Computed values

[DFT (PBEsol)] AuBaSeF in P4/nmm: ρ_calc = 8.475 g/cm3, average nearest-neighbour interatomic distance = 2.680 Å, unit-cell parameter a = 4.323 Å, length of lattice vector c = 9.065 Å, average distance from the Au site to its 8 nearest neighbors = 2.895 Å
[DFT (PBEsol)] Cu5V in Cmmm: ρ_calc = 8.518 g/cm3, average nearest-neighbour interatomic distance = 2.529 Å, unit-cell parameter a = 3.708 Å, lattice parameter b = 10.74 Å, length of lattice vector c = 3.607 Å, average distance from the Cu site to its 12 nearest neighbors = 2.567 Å
[r2SCAN meta-GGA] mercuric oxide (HgO) in R3m: ρ_calc = 10.23 g/cm3, average nearest-neighbour interatomic distance = 2.232 Å, unit-cell parameter a = 3.808 Å, length of lattice vector c = 25.19 Å, average distance from the Hg site to its 4 nearest neighbors = 2.278 Å [measured: HgO (orthorhombic, Pnma): density = 11.23 g/cm³]
[r2SCAN meta-GGA] Au8SF6 in R-3: ρ_calc = 11.75 g/cm3, unit-cell parameter a = 9.247 Å, average distance from the Au site to its first coordination shell = 2.437 Å